First-principles data

amorphous In-Ga oxide (In:Ga = 1:5), Ga atom (bonded to 5 O; 3.57 Å from the defect) at interstitial H (charge +1; as a hydroxyl; nearest metals Ga at 2.5 Å, In at 2.6 Å, Ga at 2.6 Å, Ga at 2.7 Å and In at 2.8 Å) by HSE06 on r2SCAN geometries (remark: such values missed their lab check; a learned potential made the glass) -> quadrupole coupling C_Q of ⁷¹Ga 14.7 MHz
amorphous In-Ga-Zn-O (In:Ga:Zn = 1:4:1), Ga atom (bonded to 4 O; 3.24 Å from the defect) at interstitial H (charge +1; as a hydroxyl; nearest metals Ga at 2.4 Å, Ga at 2.4 Å, Ga at 2.7 Å, In at 3.1 Å and Ga at 3.1 Å) by HSE06 on r2SCAN geometries (remark: such values missed their lab check; a learned potential made the glass) -> quadrupole coupling C_Q of ⁷¹Ga -11.4 MHz
amorphous ternary oxide containing gallium and zinc in a mole ratio of 5 to 1, Ga atom (bonded to 4 O; 2.57 Å from the defect) at interstitial H (charge -1; as a hydroxyl; nearest metals Ga at 2.4 Å, Ga at 2.5 Å, Ga at 2.6 Å, Ga at 2.6 Å and Ga at 2.9 Å) by HSE06 on r2SCAN geometries (remark: such values missed their lab check; a learned potential made the glass; metals trap two of the electrons; includes a lasting rearrangement of the glass) -> quadrupole coupling C_Q of ⁷¹Ga 13.5 MHz